First-principles data

m-hafnium oxide, Al-for-Hf substitution adjacent to an Al-for-Hf substitution, net magnetization 2 μB (q = +2), 1 μB (q = +1) by HISS (remark: the same atoms are lower as another defect; the host also self-traps holes; from an extrapolated curve; such barriers missed their lab check, and real ones can be far lower) → classical thermal barrier for hole capture from the 1D configuration-coordinate model, starting charge state +1 0.09 eV, ΔE_b for h⁺ capture (Marcus), initial charge state +1 0.08 eV
anatase (titanium dioxide), Al-for-Ti substitution, net magnetization 2 μB (q = +1), 1 μB (q = 0) by hybrid DFT (HSE06) (remark: the same atoms are lower as another defect; the host also self-traps holes; from an extrapolated curve; such barriers missed their lab check, and real ones can be far lower) → classical thermal barrier for hole capture from the 1D configuration-coordinate model, starting charge state 0 0.05 eV, ΔE_b for h⁺ capture (Marcus), initial charge state 0 0.07 eV